At the optB88-vdW//rev-vdW-DF2 level, HCN adsorbed on Ir(211) (remark: the same calculation in rev-vdW-DF2 missed its lab check) shows an adsorption energy (negative if bound) of -1.92 eV and a formation energy (against CH4(g), NH3(g) and H2(g)) of 1.18 eV. According to RPBE//rev-vdW-DF2, MoF6 adsorbed on Mo(110) precovered with 10.7 NH per nm² (1.12 nm² cell) (remark: the same calculation in rev-vdW-DF2 missed its lab check on clean surfaces) has an adsorption energy (negative if bound) of -1.52 eV and a change in adsorption energy from the clean surface (positive if weaker) of -0.06 eV. At the RPBE-D3//r²SCAN+rVV10 level, SiH2 on hydroxylated anatase TiO2(001) with 4.7 terminal OH per nm² (not dissociated, surface concentration 0.78E14 cm-2) (remark: not checked against measurements; the gap nearly closes, so it's sensitive to the cell and method; the real surface's reconstruction is left out; a bond of the surface opens) shows an adsorption energy (negative if bound) of -3.79 eV. At the HSE06-D3//r²SCAN+rVV10 level, HNMe2 adsorbed on α-quartz SiO2(0001) with 9.7 geminal silanols per nm² (not dissociated, surface concentration 0.70E14 cm-2) (remark: the same calculation in r2SCAN+rVV10 missed its lab check) shows an adsorption energy (negative if bound) of -0.79 eV. At the r²SCAN+rVV10//rev-vdW-DF2 level, RuO3 adsorbed on Ru(10-11) (remark: the same calculation in rev-vdW-DF2 missed its lab check) shows an adsorption energy (negative if bound) of -6.41 eV and a formation energy (against Ru(s), H2O(g) and H2(g)) of 0.30 eV. According to RPBE-D3//r²SCAN+rVV10, H2O2 on the fluorinated (001) surface of monoclinic HfO2 carrying 7.6 bridging F atoms per nm² (not dissociated, surface concentration 0.95E14 cm-2) (remark: not checked against measurements; one of several forms of this termination; the surface is metastable, as it has a lower form) has an adsorption energy (negative if bound) of -1.04 eV. According to CCSD(T)-corrected RPA+rSE//r²SCAN+rVV10, CO adsorbed on the (0001) face of β-Si3N4 carrying 6.0 × 10¹⁴ cm⁻² NH2 and 6.0 × 10¹⁴ cm⁻² NH (not dissociated, surface concentration 0.67E14 cm-2) (remark: not checked against measurements; at best metastable, as a reacted form is lower in r2SCAN+rVV10) has an adsorption energy (negative if bound) of -0.12 eV. At the r²SCAN+rVV10 in VASP level, AlMe2(OiPr) adsorbed on Si(100)-(2×1), with one H on each dimer atom (not dissociated, surface concentration 0.85E14 cm-2) (remark: not checked against measurements; counts from the monomer, though the vapour can be largely dimers; at best metastable, as a reacted form is lower in r2SCAN+rVV10) shows an adsorption energy (negative if bound) of -0.57 eV.